crystal & theory & remark & migration barrier of the pair of substitutional Al and a vacancy on Ru sites (along [-12-1-3]) [eV] & migration barrier of the pair of substitutional Al and a vacancy on Ru sites (in the plane, perpendicular to [-12-1-3]) [eV] & migration barrier of the Al interstitial or interstitialcy (along [-12-1-3]) [eV] & migration barrier of the Al interstitial or interstitialcy (in the plane, perpendicular to [-12-1-3]) [eV] \\
\hline
Al diffusion along the (21-31) twin boundary in hcp Ru & PBEsol & the same calculation in r2SCAN missed its lab check & 1.93 & 1.93 & 1.60 & 2.07 \\